{"compound": "OH-terminated amorphous SiO2 (4.1 OH nm⁻²)", "system": "band of the bend of OH bonded to Si (mixed with the Si-O stretch of OH bonded to Si; motion of the slab's own bonds; the higher in wavenumber of 2 such; one mode per cell) at the reacting site before the step O-H* + SiHCl3 → O-SiHCl2* + HCl, computational cell 1.5 nm² in area", "method": "r2SCAN+rVV10", "remark": "not checked against measurements; one small patch, and a learned potential made the glass; less sure, as it couples to atoms that were held", "infrared intensity (per cell, field normal to the surface) [km/mol]": 79}
{"compound": "otherwise H-passivated (110) surface of Si", "system": "band of the bend of SiH bonded to three Si (mixed with the bend of SiH bonded to Ge and two Si; 2 modes per cell) at the reacting site after the step SiH2Cl2(g) → SiHCl2* + H* (at two bonded surface atoms (bare Ge and bare Ge)), computational cell 1.3 nm² in area", "method": "DFT-PBEsol", "remark": "not checked against measurements; the product may have lower forms; rough, from few k-points", "infrared intensity (per cell, summed over both in-plane directions) [km/mol]": 450}